Simulation summary

r²SCAN predicts that neutral aluminum on the platinum site in B20 AlPt (supercell of 32 atoms) has a DOS within ~0.4 eV of E_F of 0.163 states/eV per atom.